When In₃LaO₆ [#148] is calculated with DFT-HSE06, the net spin moment is 0.00 Bohr magnetons per atom. When B₂Pt₃Sr [#191] is calculated with DFT-r2SCAN, the net spin moment is 0.00 Bohr magnetons per atom.